cubic NaCu3TiSe4 (P-43m, cubic), neutral missing Se atom (VSe) by r2SCAN -> change of the net moment by a vacancy 0.00 μB
InAs incorporating 47% GaAs and 10^19.3 zinc atoms per cm³, grown at 500 °C with anion share 0.2 under a hydrogen pressure of 10^−1 bar and subsequently heat-treated at 400 °C by VASP (PBEsol) -> log10 of the holes per cm³ 19.30, acceptor level 0.0181 eV, supersaturation -0.211 eV
orthorhombic CaLaAgSi2 (Cmcm, orthorhombic) by r2SCAN -> energy of formation -0.6 eV/atom
Na2HgO2 (I4/mmm) by r2SCAN with spin-orbit coupling -> band gap with spin-orbit coupling in r2SCAN 1.95 eV
SiO2: α-quartz with 1 F, 2 Ge and 2 O added, and 2 Si removed, in charge state −1, structure 424446 by our DFT code (PBEsol) -> energy from the start -2.49 eV
Th3Rh (Pnma), (001) surface by r2SCAN -> work function 3.2 eV
Cs4ICl3 (Im-3m) by an optimally tuned hybrid (PBE-based) -> tuned share of exact exchange at short range 48.9 %, spread of the Wannier function that it's tuned on 3.37 Å²
cubic ZrP (Fm-3m, cubic) by r2SCAN -> density 5.48 g/cm³, energy above competing phases 44 meV/atom, cohesive energy 6.05 eV/atom, states at Fermi level 0.45 per eV per atom; vs lab value: density = 5.43 g/cm³ (α, X-ray)
L10 MnNi, (001) slab by PBE -> surface energy 2.5 J/m2
cubic LuOsGa3 (Pm-3m, cubic) by r2SCAN -> density 11.30 g/cm³, energy above competing phases 9 meV/atom, cohesive energy 4.68 eV/atom, states at Fermi level 0.35 per eV per atom
tetragonal TlIO4 (I41/a, tetragonal) by HSE06 -> theoretical least direct gap 3.08 eV
hexagonal KNbO2 (P63/mmc, hexagonal) by HSE06 -> theoretical least direct gap 2.27 eV